Calculated properties

At the r2SCAN+rVV10 level, Sc2GeS (space group I4_1/amd, tetragonal) shows a shear modulus μ of 61 GPa and an elastic modulus (E) of 149 GPa. At the r2SCAN meta-GGA level, Co3FeGe (space group R-3m, rhombohedral) shows a magnetization M of 1.45 μ_B/atom. At the r2SCAN meta-GGA level, Sn3Rh (space group Cmce, orthorhombic) shows an average volume per atom of 21.9 A^3/atom. At the HSE06+D3 level, PdPS (space group P1) (no spin) shows an enthalpy of formation of -0.48 eV per atom. According to r2SCAN meta-GGA, NiAs-type cobalt monoarsenide(10-10) has an E_vac − E_F of 5.09 eV. At the r2SCAN meta-GGA level, PbSb2O6-type calcium metaantimonate(0001) shows an E_vac − E_VBM of 5.68 eV. According to r2SCAN meta-GGA, a neutral S vacancy (V(S)) in Sc6PtS4 (space group Cmcm, orthorhombic) (S-rich) has a ΔE_f of 4.41 eV. According to r2SCAN meta-GGA, Ho5Sb3 (space group P6_3/mcm, hexagonal) (remark: 4f moments left out; the magnetic order is undecided) has a magnetization M of 0.11 μ_B/atom.